DFT results

When CuAuRb2Te2 in P-6m2, #187 is calculated with DFT-HSE06 (remark: doubtful: it includes the strain energy of another functional's geometry), the energy of formation is -0.74 eV/atom. We ran PET-MAD-S 1.6 (machine-learned potential) on NbGaF6 in Fm-3m, #225 and found that its energy of formation is -2.90 eV/atom.